Q: What does DFT (r2SCAN) give for trigonal Hf2C (hafnium carbide) (space group P-3m1)?
A: The absorption of a small sphere in water (400 to 700 nm) is 16 μm²/μm³ and the absorption of a small sphere in water (700 to 1350 nm) is 9.4 μm²/μm³.

Q: What does DFT (r2SCAN) give for hexagonal Sc2InN (scandium indium nitride) (space group P63/mmc)?
A: The absorption of a small sphere in water (400 to 700 nm) is 22 μm²/μm³ and the absorption of a small sphere in water (700 to 1350 nm) is 6.4 μm²/μm³.

Q: What does DFT (r2SCAN) give for YMgRhPd (space group F-43m)?
A: The absorption of a small sphere in water (400 to 700 nm) is 28 μm²/μm³ and the absorption of a small sphere in water (700 to 1350 nm) is 5.7 μm²/μm³.

Task: estimate the DFT (r2SCAN) result for tetragonal MnAgOTe (space group P4/nmm).
Answer: absorption of a small sphere in water (400 to 700 nm) 10 μm²/μm³ and absorption of a small sphere in water (700 to 1350 nm) 20 μm²/μm³

Task: estimate the DFT (r2SCAN) result for Hf2Rh5Sb (space group Pbam).
Answer: absorption of a small sphere in water (400 to 700 nm) 9.4 μm²/μm³ and absorption of a small sphere in water (700 to 1350 nm) 3.1 μm²/μm³

Q: What does DFT (r2SCAN) give for Sr2IrSn8 (space group P4/mmm)?
A: The absorption of a small sphere in water (400 to 700 nm) is 13 μm²/μm³ and the absorption of a small sphere in water (700 to 1350 nm) is 2.9 μm²/μm³.

Task: estimate the r²SCAN+U result for orthorhombic CuNi3O6 (copper nickel oxide) (space group Cmmm).
Answer: absorption of a small sphere in water (400 to 700 nm) 17 μm²/μm³ and absorption of a small sphere in water (700 to 1350 nm) 7.4 μm²/μm³

Q: What does r²SCAN+rVV10 give for tetragonal Ba4LaSe5 (barium lanthanum selenide) (space group I4/mmm)?
A: The absorption of a small sphere in water (400 to 700 nm) is 1.5 μm²/μm³ and the absorption of a small sphere in water (700 to 1350 nm) is 7.5 μm²/μm³.

Q: What does DFT (r2SCAN) give for orthorhombic Zr-Au-Ga compound Zr2Au3Ga (space group Fmmm)?
A: The absorption of a small sphere in water (400 to 700 nm) is 14 μm²/μm³ and the absorption of a small sphere in water (700 to 1350 nm) is 4.7 μm²/μm³.

Task: estimate the DFT (r2SCAN) result for hexagonal La-Mg-Ir-In compound La3Mg3Ir2In (space group P-62m).
Answer: absorption of a small sphere in water (400 to 700 nm) 15 μm²/μm³ and absorption of a small sphere in water (700 to 1350 nm) 4.9 μm²/μm³

Task: estimate the DFT (r2SCAN) result for tetragonal NiSrGeN (space group P4/nmm).
Answer: absorption of a small sphere in water (400 to 700 nm) 23 μm²/μm³ and absorption of a small sphere in water (700 to 1350 nm) 8.8 μm²/μm³

Task: estimate the DFT (r2SCAN) result for monoclinic Mg-Ag-Ga compound MgAg5Ga6 (space group C2/m).
Answer: absorption of a small sphere in water (400 to 700 nm) 7.0 μm²/μm³ and absorption of a small sphere in water (700 to 1350 nm) 2.2 μm²/μm³

Q: What does DFT (r2SCAN) give for trigonal TiNbC (titanium niobium carbide) (space group P3m1)?
A: The absorption of a small sphere in water (400 to 700 nm) is 12 μm²/μm³ and the absorption of a small sphere in water (700 to 1350 nm) is 4.8 μm²/μm³.

Q: What does DFT (r2SCAN) give for orthorhombic Y-In-Al compound Y6In5Al (space group Cmmm)?
A: The absorption of a small sphere in water (400 to 700 nm) is 14 μm²/μm³ and the absorption of a small sphere in water (700 to 1350 nm) is 3.4 μm²/μm³.

Q: What does DFT (r2SCAN) give for cubic Ni6In2C (nickel indium carbide) (space group Fm-3m)?
A: The absorption of a small sphere in water (400 to 700 nm) is 22 μm²/μm³ and the absorption of a small sphere in water (700 to 1350 nm) is 6.8 μm²/μm³.

Task: estimate the DFT (r2SCAN) result for Pd2Cu5Au2 (space group C2/m).
Answer: absorption of a small sphere in water (400 to 700 nm) 22 μm²/μm³ and absorption of a small sphere in water (700 to 1350 nm) 4.3 μm²/μm³

Task: estimate the DFT (r2SCAN) result for V6FeCo (space group P4/mmm).
Answer: absorption of a small sphere in water (400 to 700 nm) 9.4 μm²/μm³ and absorption of a small sphere in water (700 to 1350 nm) 3.1 μm²/μm³

Task: estimate the DFT (r2SCAN) result for orthorhombic Sc-Ni-Ga compound ScNiGa3 (space group Pnma).
Answer: absorption of a small sphere in water (400 to 700 nm) 12 μm²/μm³ and absorption of a small sphere in water (700 to 1350 nm) 5.4 μm²/μm³

Task: estimate the DFT (r2SCAN) result for Lu3Ir3Ga8 (space group Immm).
Answer: absorption of a small sphere in water (400 to 700 nm) 12 μm²/μm³ and absorption of a small sphere in water (700 to 1350 nm) 5.8 μm²/μm³

Task: estimate the DFT (r2SCAN) result for orthorhombic Mn-Ru compound Mn2Ru (space group Cmcm).
Answer: absorption of a small sphere in water (400 to 700 nm) 11 μm²/μm³ and absorption of a small sphere in water (700 to 1350 nm) 3.7 μm²/μm³

Task: estimate the DFT (r2SCAN) result for hexagonal In-Ga-Sn compound InGa4Sn (space group P6/mmm).
Answer: absorption of a small sphere in water (400 to 700 nm) 5.9 μm²/μm³ and absorption of a small sphere in water (700 to 1350 nm) 2.5 μm²/μm³

Q: What does DFT (r2SCAN) give for monoclinic Bi2AgTeO8 (space group C2/m)?
A: The absorption of a small sphere in water (400 to 700 nm) is 13 μm²/μm³ and the absorption of a small sphere in water (700 to 1350 nm) is 15 μm²/μm³.

Q: What does DFT (r2SCAN) give for orthorhombic Mg-Zn-Ga compound Mg3Zn2Ga3 (space group Cmcm)?
A: The absorption of a small sphere in water (400 to 700 nm) is 7.8 μm²/μm³ and the absorption of a small sphere in water (700 to 1350 nm) is 3.2 μm²/μm³.

Task: estimate the DFT (r2SCAN) result for Ti8FeAu3 (space group P4/mmm).
Answer: absorption of a small sphere in water (400 to 700 nm) 13 μm²/μm³ and absorption of a small sphere in water (700 to 1350 nm) 3.8 μm²/μm³

Q: What does DFT (r2SCAN) give for tetragonal palladium sulfide (space group P42/mmc)?
A: The absorption of a small sphere in water (400 to 700 nm) is 11 μm²/μm³ and the absorption of a small sphere in water (700 to 1350 nm) is 1.1 μm²/μm³.

Q: What does DFT (r2SCAN) give for hexagonal Zr-Ti-Bi compound Zr6TiBi2 (space group P-62m)?
A: The absorption of a small sphere in water (400 to 700 nm) is 14 μm²/μm³ and the absorption of a small sphere in water (700 to 1350 nm) is 4.0 μm²/μm³.

Task: estimate the DFT (r2SCAN) result for orthorhombic Lu2Ni3B6 (lutetium nickel boride) (space group Cmmm).
Answer: absorption of a small sphere in water (400 to 700 nm) 18 μm²/μm³ and absorption of a small sphere in water (700 to 1350 nm) 4.4 μm²/μm³

Q: What does DFT (r2SCAN) give for orthorhombic Ta3B4 (tantalum boride) (space group Immm)?
A: The absorption of a small sphere in water (400 to 700 nm) is 15 μm²/μm³ and the absorption of a small sphere in water (700 to 1350 nm) is 5.1 μm²/μm³.

Task: estimate the DFT (r2SCAN) result for monoclinic Zr-Ir-Pd compound Zr4IrPd3 (space group Pm).
Answer: absorption of a small sphere in water (400 to 700 nm) 14 μm²/μm³ and absorption of a small sphere in water (700 to 1350 nm) 5.4 μm²/μm³

Task: estimate the r²SCAN+rVV10 result for tetragonal ThBiSb (thorium bismuth antimonide) (space group P4/nmm).
Answer: absorption of a small sphere in water (400 to 700 nm) 12 μm²/μm³ and absorption of a small sphere in water (700 to 1350 nm) 7.7 μm²/μm³

Task: estimate the DFT (r2SCAN) result for orthorhombic Sc-Mg-Zr compound ScMg2Zr4 (space group Cmmm).
Answer: absorption of a small sphere in water (400 to 700 nm) 16 μm²/μm³ and absorption of a small sphere in water (700 to 1350 nm) 4.2 μm²/μm³

Q: What does DFT (r2SCAN) give for monoclinic Ti4NSe5 (space group C2/m)?
A: The absorption of a small sphere in water (400 to 700 nm) is 17 μm²/μm³ and the absorption of a small sphere in water (700 to 1350 nm) is 5.1 μm²/μm³.